layered hexagonal ZnO, held flat, with Hf substituted on 2.08% of cation sites and 2.08% of cation sites left vacant for charge compensation, stress-free, one quasi-random Zn46HfO48 cell by DFT-r2SCAN (remark: not checked against measurements) => energy relative to the wurtzite phase 86.6 meV per formula unit
Ca-substituted Zn0.67Mg0.33O in the rocksalt structure (Ca cation-site fraction 8.33%), stress-free, one quasi-random Zn28Mg16Ca4O48 cell by DFT (LDA) (remark: the same calculation in r2SCAN+rVV10 missed its lab check) => energy relative to the wurtzite phase 7.0 meV per formula unit
Ca/Nb co-substituted GaN in the layered hexagonal phase, kept flat, with cation-site fractions of 33.3% and 16.7%, respectively, stress-free, one quasi-random Ga24Ca16Nb8N48 cell by r2SCAN+rVV10 (remark: not checked against measurements) => energy relative to the wurtzite phase 117.1 meV per formula unit
strontium and hafnium co-doped zinc blende GaN, 12.5 at.% Sr and 12.5 at.% Hf on the cation sublattice, stress-free, one quasi-random Ga36Sr6Hf6N48 cell by HSE06 on r2SCAN+rVV10 geometries (remark: not checked against measurements; sensitive to the k-mesh or electronic state) => energy relative to the wurtzite phase 46.2 meV per formula unit
layered hexagonal GaN doped with 8.33 cat% Fe, held flat, stress-free, one quasi-random Ga44Fe4N48 cell by DFT-r2SCAN (remark: not checked against measurements) => energy relative to the wurtzite phase 455.6 meV per formula unit
Li/Ta co-substituted AlN in the layered hexagonal phase, kept flat, with cation-site fractions of 8.33% and 8.33%, respectively, stress-free, one quasi-random Al40Li4Ta4N48 cell by HSE06 on r2SCAN+rVV10 geometries (remark: not checked against measurements) => energy relative to the wurtzite phase 69.8 meV per formula unit
Mg/V co-substituted AlN in the layered hexagonal phase, kept flat, with cation-site fractions of 8.33% and 4.17%, respectively, stress-free, one quasi-random Al42Mg4V2N48 cell by HSE06 on r2SCAN+rVV10 geometries (remark: not checked against measurements) => energy relative to the wurtzite phase 168.9 meV per formula unit
zinc blende Al0.75Sc0.25N with As on 4.17% of the anion sites, stress-free, one quasi-random Al36Sc12N46As2 cell by DFT-PBEsol (remark: not checked against measurements) => energy relative to the wurtzite phase 100.3 meV per formula unit
rock-salt Al0.67Sc0.33N co-doped with 4.17 at.% Zn and 4.17 at.% Hf (cation basis), stress-free, one quasi-random Al28Sc16Hf2Zn2N48 cell by r2SCAN+rVV10 (remark: this method missed its lab check) => energy relative to the wurtzite phase 91.5 meV per formula unit
rock salt AlN with Ga on 12.5% of the cation sites and Gd on 12.5% of the cation sites, stress-free, one quasi-random Al36Ga6Gd6N48 cell by DFT-r2SCAN (remark: the same calculation in r2SCAN+rVV10 missed its lab check) => energy relative to the wurtzite phase 485.7 meV per formula unit
rock-salt ZnO co-doped with 8.33 at.% Na and 8.33 at.% Sc (cation basis), stress-free, one quasi-random Zn40Na4Sc4O48 cell by DFT (LDA) (remark: the same calculation in r2SCAN+rVV10 missed its lab check) => energy relative to the wurtzite phase 73.2 meV per formula unit
layered hexagonal (held flat) GaN with Be on 8.33% of the cation sites and Sn on 8.33% of the cation sites, stress-free, one quasi-random Ga40Be4Sn4N48 cell by DFT (LDA) (remark: not checked against measurements) => energy relative to the wurtzite phase 426.2 meV per formula unit